Compound & Symmetry & Case & Theory & Work function [eV] & observed \\
\hline
(151) orthorhombic SmSnBi surface & Cmcm & - & r2SCAN+rVV10 & 3.90 & - \\
(211) tetragonal Hf$_2$CuGe$_2$ surface & P4/mbm & - & r²SCAN & 4.11 & - \\
La2Pd2Al & C2/c & (100) surface & r²SCAN & 2.52 & - \\
HfNi2Al5 & I4/mmm & (114) surface, no spin & r2SCAN+rVV10 & 4.58 & - \\
(012) orthorhombic NbCuGe surface & Pnma & - & r²SCAN & 4.33 & - \\
(201) orthorhombic Sc$_4$Te$_3$ surface & Cmmm & - & r²SCAN & 3.20 & - \\
(10$\bar{1}$0) hexagonal AlHf$_4$N$_3$ surface & P6$_3$/mmc & - & r²SCAN & 3.09 & - \\
(10$\bar{1}$7) rhombohedral Ho$_2$RuZn$_3$ surface & R$\bar{3}$m & - & r²SCAN & 3.31 & - \\
Mo2BeB & Amm2 & (120) surface & r²SCAN & 4.28 & - \\
Mg2IrCu3 & R-3m & (20-25) surface & r²SCAN & 3.93 & - \\
V4SiC3 & P63/mmc & (10-10) surface & r²SCAN & 4.19 & - \\
(123) orthorhombic Ho$_3$Rh$_3$Ga$_8$ surface & Immm & - & r²SCAN & 4.21 & - \\
ErNi4As2(201) surface & No. 136 & nonmagnetic calculation & r²SCAN & 4.25 & - \\
tetragonal YNi$_2$B$_2$C (yttrium nickel borocarbide) & I4/mmm & (112) slab, no spin & r²SCAN & 3.99 & - \\
GdPb & P4/mmm & (211) surface & r²SCAN & 3.19 & - \\
(0001) trigonal GeSiTe$_3$ surface & P$\bar{3}$1m & - & r2SCAN+D4 & 5.08 & - \\
(001) orthorhombic MoCoB$_2$ surface & Pnma & - & r²SCAN & 4.70 & - \\
(11$\bar{2}$0) rhombohedral Mg$_3$Ir$_2$In$_2$ surface & R$\bar{3}$m & - & r²SCAN & 4.25 & - \\
MoN & P63/mmc & (10-10) surface & r²SCAN & 4.82 & MoN (phase not stated): work function 5.33 eV (capacitor top electrode material) \\
(001) orthorhombic WNi$_2$ surface & Immm & no spin & r²SCAN & 5.21 & - \\
DyFe5B2 & Immm & (103) slab & r²SCAN & 4.32 & - \\
(112) orthorhombic TiTa$_2$Mo surface & Immm & - & r²SCAN & 4.71 & - \\
(10$\bar{1}$) monoclinic Cs$_2$Cr$_3$Te$_6$ surface & C2/m & - & r²SCAN & 4.04 & - \\
(11$\bar{2}$0) trigonal ScNi$_2$In$_2$ surface & P$\bar{3}$m1 & no spin & r2SCAN+rVV10 & 4.15 & - \\